| crystal | space group | case | method | remark | result |
|---|---|---|---|---|---|
| monoclinic VSi$_2$C$_3$ | Cm | - | r²SCAN+rVV10 | - | density of states within about 0.4 eV of the Fermi level 0.297 states/eV per atom; spin polarisation near the Fermi level 83.70 %; largest spin moment on one atom 1.055 μB |
| monoclinic Ce$_2$MnIr$_2$ | C2/m | - | PBEsol | - | density of states within about 0.4 eV of the Fermi level 2.623 states/eV per atom; largest spin moment on one atom 3.106 μB |
| NbWSe5 | P21/m | +2.4% biaxial strain in the (100) plane | LDA | - | density of states within about 0.4 eV of the Fermi level 0.224 states/eV per atom |
| orthorhombic AlCoAg$_{14}$ | Cmmm | - | LDA | - | density of states within about 0.4 eV of the Fermi level 0.482 states/eV per atom; spin polarisation near the Fermi level -43.59 %; largest spin moment on one atom 1.645 μB |
| monoclinic Zr$_4$NiPt$_3$Ge$_4$ | Pm | - | SCAN | doubtful: the average over energy may be far from the value at the Fermi level itself, and can even change the other way | density of states within about 0.4 eV of the Fermi level 0.289 states/eV per atom |
| Ni3GeSe4 | Fmm2 | - | HSE06 | - | density of states within about 0.4 eV of the Fermi level 0.567 states/eV per atom |
| FePt3Co12 | P4/mmm | - | PBEsol | - | density of states within about 0.4 eV of the Fermi level 1.197 states/eV per atom; spin polarisation near the Fermi level -53.54 %; largest spin moment on one atom 2.535 μB |
| TaW3Se8 | P-6m2 | -1% uniaxial strain along [11-20] | rev-vdW-DF2 | - | density of states within about 0.4 eV of the Fermi level 0.233 states/eV per atom; energy relative to the unstrained cell 1.178 meV/atom; uniaxial stress, positive in tension -1.732 GPa |
| Fe2PdNi5 | Pbam | +1% biaxial strain in the (001) plane | r2SCAN | - | density of states within about 0.4 eV of the Fermi level 0.648 states/eV per atom; spin polarisation near the Fermi level -58.79 %; largest spin moment on one atom 3.202 μB |
| triclinic Y$_2$Ag$_2$MgGa$_2$ | P$\bar{1}$ | P$\bar{1}$-ordered | HSE06 | - | density of states within about 0.4 eV of the Fermi level 0.438 states/eV per atom |
| orthorhombic Lu$_2$Rh$_5$B$_4$ | Fmmm | - | HSEsol+SOC | - | density of states within about 0.4 eV of the Fermi level 0.226 states/eV per atom |
| CaCu2O3 | Pmmn | -0.5% biaxial strain in the (001) plane | PBEsol | - | density of states within about 0.4 eV of the Fermi level 0.280 states/eV per atom; energy relative to the unstrained cell 0.308 meV/atom; mean in-plane stress, positive in tension -0.890 GPa |
| hexagonal ordered Hf$_{0.125}$Ti$_{0.875}$S | P$\bar{6}$m2 | - | MVS | doubtful: the average over energy may be far from the value at the Fermi level itself, and can even change the other way | density of states within about 0.4 eV of the Fermi level 0.234 states/eV per atom |
| TiRuSb2O8 | Amm2 | on the lattice of TiRuBi2O8 | r2SCAN | - | density of states within about 0.4 eV of the Fermi level 0.382 states/eV per atom |
| C12H12Br2Cl2AuN2 | P-1 | +2.4% uniaxial strain along [100], other dimensions held | BEEF-vdW | - | density of states within about 0.4 eV of the Fermi level 0.091 states/eV per atom |
| hexagonal NbW$_3$Se$_6$Te$_2$ | P$\bar{6}$m2 | +1.6% [1$\bar{1}$00] uniaxial strain | r²SCAN+D3(BJ) | - | density of states within about 0.4 eV of the Fermi level 0.249 states/eV per atom; energy relative to the unstrained cell 0.763 meV/atom; uniaxial stress, positive in tension 1.233 GPa |
| trigonal neptunium trihydride (NpH$_3$) | P$\bar{3}$m1 | +3.6% (0001) biaxial strain | GAM | doubtful: the average over energy may be far from the value at the Fermi level itself, and can even change the other way | density of states within about 0.4 eV of the Fermi level 0.965 states/eV per atom |
| NbMoSi2C4 | P3m1 | P3m1 order with 30% unlike pairs | PBEsol | doubtful: the average over energy may be far from the value at the Fermi level itself, and can even change the other way | density of states within about 0.4 eV of the Fermi level 0.439 states/eV per atom |
| Nb6MoCo5 | Immm | - | PBEsol | - | density of states within about 0.4 eV of the Fermi level 1.015 states/eV per atom; spin polarisation near the Fermi level 4.98 %; largest spin moment on one atom 1.343 μB |
| hexagonal La$_5$Sb$_3$ | P6$_3$/mcm | - | LDA | - | density of states within about 0.4 eV of the Fermi level 0.984 states/eV per atom |
| tetragonal HfIrSb | P4/nmm | - | optPBE-vdW | doubtful | density of states within about 0.4 eV of the Fermi level 0.355 states/eV per atom |
| VMoB3 | Cmcm | - | r2SCAN | - | density of states within about 0.4 eV of the Fermi level 0.365 states/eV per atom; energy relative to the C2/m order 44.00 meV/atom |
| monoclinic ordered Cs$_{0.75}$K$_{0.25}$O$_2$ | C2 | at the lattice parameters of Cs$_3$RbO$_8$ | r2SCAN | - | density of states within about 0.4 eV of the Fermi level 1.333 states/eV per atom |
| CoNi12Cu3 | P4/mmm | - | PBEsol | - | density of states within about 0.4 eV of the Fermi level 1.386 states/eV per atom; spin polarisation near the Fermi level -52.64 %; shear modulus (Hill average) 96.22 GPa; Young's modulus (Hill average) 251.7 GPa; elastic constant C11 291.8 GPa; elastic constant C12 182.8 GPa |